DFT results

Formula, Functional, Remark, Result
melt-quenched amorphous Se0.41Sb0.3S0.29, r2SCAN+rVV10, a learned potential made the glass, dens. 4.515 g/cm3; Young's modulus of elasticity 19.0 GPa; average bond length d_avg 2.524 Å; formation energy per atom -0.114 eV atom⁻¹
melt-quenched amorphous Ta0.44Hf0.32Y0.24O2.1, r2SCAN+rVV10, a learned potential made the glass, dens. 7.949 g/cm3; Young's modulus of elasticity 114 GPa; average cation CN 6.21; average bond length d_avg 2.108 Å; formation energy per atom -3.45 eV atom⁻¹
amorphous Zr44Ni21W20Mg15, r²SCAN, a learned potential made the glass, dens. 8.266 g/cm3; average CN 12.2; average bond length d_avg 2.976 Å; formation energy per atom 0.0606 eV atom⁻¹
melt-quenched amorphous La0.74Al0.15Zr0.06Hf0.05O1.55, r2SCAN+rVV10, a learned potential made the glass, dens. 6.051 g/cm3; Young's modulus of elasticity 84.9 GPa; average cation CN 6.22; average bond length d_avg 2.361 Å; formation energy per atom -3.65 eV atom⁻¹
melt-quenched amorphous Te0.65As0.28Se0.07, r2SCAN+rVV10, a learned potential made the glass, dens. 5.374 g/cm3; Young's modulus of elasticity 18.8 GPa; average CN 2.40; average bond length d_avg 2.684 Å; formation energy per atom 0.105 eV atom⁻¹
melt-quenched amorphous silicon strontium aluminum oxynitride (Si0.63Sr0.25Al0.12O1.087N0.402), r2SCAN+rVV10, a learned potential made the glass, dens. 3.167 g/cm3; Young's modulus of elasticity 91.8 GPa; average cation CN 4.71; average bond length d_avg 2.042 Å; formation energy per atom -2.57 eV atom⁻¹
melt-quenched amorphous Si0.73Al0.17Ge0.1O1.92, r2SCAN+rVV10, a learned potential made the glass, dens. 2.430 g/cm3; Young's modulus of elasticity 67.2 GPa; average cation CN 4.01; average bond length d_avg 1.653 Å; formation energy per atom -2.86 eV atom⁻¹
melt-quenched amorphous Si0.71P0.15Zr0.14O2.08, r2SCAN+rVV10, a learned potential made the glass, dens. 2.667 g/cm3; Young's modulus of elasticity 68.5 GPa; average cation CN 4.20; average bond length d_avg 1.685 Å; formation energy per atom -2.94 eV atom⁻¹
melt-quenched amorphous Te0.42As0.31Ge0.27, r2SCAN+rVV10, a learned potential made the glass, dens. 5.231 g/cm3; Young's modulus of elasticity 24.8 GPa; average CN 2.88; average bond length d_avg 2.589 Å; formation energy per atom 0.0748 eV atom⁻¹
melt-quenched amorphous Si0.5Al0.37Mg0.13O1.69, r2SCAN+rVV10, a learned potential made the glass, dens. 2.587 g/cm3; Young's modulus of elasticity 88.8 GPa; average cation CN 4.16; average bond length d_avg 1.742 Å; formation energy per atom -3.03 eV atom⁻¹
melt-quenched amorphous Sn0.66W0.18Ge0.16O2.18, r2SCAN+rVV10, a learned potential made the glass, dens. 5.955 g/cm3; Young's modulus of elasticity 82.7 GPa; average cation CN 5.43; average bond length d_avg 1.988 Å; formation energy per atom -1.80 eV atom⁻¹
melt-quenched amorphous Se0.66Ge0.26Ga0.08, a learned potential, -, dens. 4.175 g/cm3; atom density 32.83 atoms/nm³; mean coordination number (MCN) 2.738
amorphous Sn₁₄Ge₅₀Se₃₆ (at.%), r2SCAN+rVV10, a learned potential made the glass, dens. 5.241 g/cm3; Young's modulus of elasticity 42.6 GPa; average CN 3.32; average bond length d_avg 2.559 Å; formation energy per atom -0.0934 eV atom⁻¹
melt-quenched amorphous Ta0.94Al0.06Ox, r2SCAN+rVV10, a learned potential made the glass, dens. 7.320 g/cm3; Young's modulus of elasticity 93.5 GPa; average cation CN 5.53; average bond length d_avg 1.949 Å; formation energy per atom -3.03 eV atom⁻¹
amorphous Co80Y20, r²SCAN, a learned potential made the glass, dens. 7.372 g/cm3; average CN 12.0; average bond length d_avg 2.718 Å; formation energy per atom 0.0169 eV atom⁻¹
melt-quenched amorphous Si0.75Ba0.25O1.75, r2SCAN+rVV10, a learned potential made the glass, dens. 3.282 g/cm3; Young's modulus of elasticity 60.1 GPa; average cation CN 4.89; average bond length d_avg 2.098 Å; formation energy per atom -3.09 eV atom⁻¹
amorphous Ta77La23 oxide, r2SCAN+rVV10, a learned potential made the glass, dens. 7.405 g/cm3; Young's modulus of elasticity 85.1 GPa; average cation CN 6.16; average bond length d_avg 2.125 Å; formation energy per atom -3.21 eV atom⁻¹
a-W0.73Pd0.14Ta0.13, r²SCAN, a learned potential made the glass, dens. 17.33 g/cm3; average CN 12.6; average bond length d_avg 2.876 Å; formation energy per atom 0.333 eV atom⁻¹
melt-quenched amorphous InGaSnOx (In:Ga:Sn = 71:23:6), r2SCAN+rVV10, a learned potential made the glass, dens. 6.583 g/cm3; Young's modulus of elasticity 111 GPa; average cation CN 5.41; average bond length d_avg 2.102 Å; formation energy per atom -1.83 eV atom⁻¹
melt-quenched amorphous indium tin oxide (Sn/(In+Sn) = 0.1), r2SCAN+rVV10, a learned potential made the glass, dens. 6.857 g/cm3; Young's modulus of elasticity 113 GPa; average cation CN 5.65; average bond length d_avg 2.149 Å; formation energy per atom -1.78 eV atom⁻¹
amorphous Co72Ta16Zr12, r²SCAN, a learned potential made the glass, dens. 10.34 g/cm3; average CN 12.4; average bond length d_avg 2.658 Å; formation energy per atom -0.000764 eV atom⁻¹
melt-quenched amorphous InSnZnOx (In:Sn:Zn = 37:32:31), r2SCAN+rVV10, a learned potential made the glass, dens. 6.508 g/cm3; Young's modulus of elasticity 113 GPa; average cation CN 5.31; average bond length d_avg 2.089 Å; formation energy per atom -1.72 eV atom⁻¹
melt-quenched amorphous S0.82Se0.11Ge0.07, r2SCAN+rVV10, a learned potential made the glass, dens. 2.378 g/cm3; Young's modulus of elasticity 9.33 GPa; average CN 2.13; average bond length d_avg 2.139 Å; formation energy per atom 0.0205 eV atom⁻¹
amorphous Al66Y34 oxide, r2SCAN+rVV10, a learned potential made the glass, dens. 3.940 g/cm3; Young's modulus of elasticity 123 GPa; average cation CN 5.14; average bond length d_avg 2.023 Å; formation energy per atom -3.45 eV atom⁻¹
amorphous Hf39Zr36La25 oxide, r2SCAN+rVV10, a learned potential made the glass, dens. 7.232 g/cm3; Young's modulus of elasticity 127 GPa; average cation CN 6.60; average bond length d_avg 2.221 Å; formation energy per atom -3.73 eV atom⁻¹
amorphous Sb19S31Te28Se22, r2SCAN+rVV10, a learned potential made the glass, dens. 4.690 g/cm3; Young's modulus of elasticity 19.5 GPa; average bond length d_avg 2.554 Å; formation energy per atom -0.0296 eV atom⁻¹
amorphous Fe60B22Ti18, r²SCAN, a learned potential made the glass, dens. 6.614 g/cm3; average CN 12.2; average bond length d_avg 2.521 Å; formation energy per atom -0.0829 eV atom⁻¹
melt-quenched amorphous Zr0.67Hf0.25Si0.08Ox, r2SCAN+rVV10, a learned potential made the glass, dens. 6.363 g/cm3; Young's modulus of elasticity 141 GPa; average cation CN 6.38; average bond length d_avg 2.101 Å; formation energy per atom -3.62 eV atom⁻¹
amorphous Ge29Se46S25, r2SCAN+rVV10, a learned potential made the glass, dens. 3.598 g/cm3; Young's modulus of elasticity 14.7 GPa; average CN 2.58; average bond length d_avg 2.320 Å; formation energy per atom -0.201 eV atom⁻¹
amorphous Sb19Ge14Te36S31, r2SCAN+rVV10, a learned potential made the glass, dens. 4.669 g/cm3; Young's modulus of elasticity 19.4 GPa; average CN 2.56; average bond length d_avg 2.569 Å; formation energy per atom -0.104 eV atom⁻¹
melt-quenched amorphous Si0.56La0.32Al0.12O1.78, r2SCAN+rVV10, a learned potential made the glass, dens. 3.952 g/cm3; Young's modulus of elasticity 77.6 GPa; average cation CN 5.07; average bond length d_avg 2.054 Å; formation energy per atom -3.29 eV atom⁻¹
melt-quenched amorphous Ta0.72Zn0.13Ba0.08Hf0.07O2.15, r2SCAN+rVV10, a learned potential made the glass, dens. 7.535 g/cm3; Young's modulus of elasticity 90.8 GPa; average cation CN 5.80; average bond length d_avg 2.076 Å; formation energy per atom -2.99 eV atom⁻¹